{"compound": "BSi2Sb", "space_group": "#122", "method": "r²SCAN", "elastic constant C33 [GPa]": 166.1, "elastic constant C44 [GPa]": 92.43, "Poisson's ratio (Hill average)": 0.191, "longitudinal speed of sound in a polycrystal [km/s]": 6.860, "transverse speed of sound in a polycrystal [km/s]": 4.241, "elastic Debye temperature [K]": 526.3}
{"compound": "Hf-V-Al compound HfV2Al4", "space_group": "#139", "method": "HSE", "elastic constant C33 [GPa]": 303.0, "elastic constant C44 [GPa]": 92.32, "Poisson's ratio (Hill average)": 0.223, "longitudinal speed of sound in a polycrystal [km/s]": 6.761, "transverse speed of sound in a polycrystal [km/s]": 4.037, "elastic Debye temperature [K]": 533.8}
{"compound": "magnesium hafnium indium carbide (MgHf4InC2)", "space_group": "#187", "method": "GGA-PBEsol", "elastic constant C33 [GPa]": 213.3, "elastic constant C44 [GPa]": 26.82, "Poisson's ratio (Hill average)": 0.293, "longitudinal speed of sound in a polycrystal [km/s]": 4.326, "transverse speed of sound in a polycrystal [km/s]": 2.341, "elastic Debye temperature [K]": 299.3}
{"compound": "CoFe8", "space_group": "I4/mmm", "method": "GGA-PBEsol", "elastic constant C33 [GPa]": 481.3, "elastic constant C44 [GPa]": 271.3, "Poisson's ratio (Hill average)": 0.241, "longitudinal speed of sound in a polycrystal [km/s]": 7.844, "transverse speed of sound in a polycrystal [km/s]": 4.579, "elastic Debye temperature [K]": 705.0}
{"compound": "In-Ti-Rh compound In3TiRh4", "space_group": "#123", "method": "HSE", "elastic constant C33 [GPa]": 229.7, "elastic constant C44 [GPa]": 83.31, "Poisson's ratio (Hill average)": 0.327, "longitudinal speed of sound in a polycrystal [km/s]": 5.144, "transverse speed of sound in a polycrystal [km/s]": 2.611, "elastic Debye temperature [K]": 346.6}
{"compound": "W4Nb2C3Si3", "space_group": "#156", "method": "GGA-PBEsol", "elastic constant C33 [GPa]": 449.3, "elastic constant C44 [GPa]": 192.5, "Poisson's ratio (Hill average)": 0.304, "longitudinal speed of sound in a polycrystal [km/s]": 6.205, "transverse speed of sound in a polycrystal [km/s]": 3.290, "elastic Debye temperature [K]": 468.7}
{"compound": "Ti4AsSiN2", "space_group": "P-6m2", "method": "GGA-PBEsol", "elastic constant C33 [GPa]": 343.7, "elastic constant C44 [GPa]": 161.4, "Poisson's ratio (Hill average)": 0.267, "longitudinal speed of sound in a polycrystal [km/s]": 7.801, "transverse speed of sound in a polycrystal [km/s]": 4.402, "elastic Debye temperature [K]": 631.2}
{"compound": "CdHgO2", "space_group": "R-3m", "method": "GGA-PBEsol", "elastic constant C33 [GPa]": 276.2, "elastic constant C44 [GPa]": 1.66, "Poisson's ratio (Hill average)": 0.433}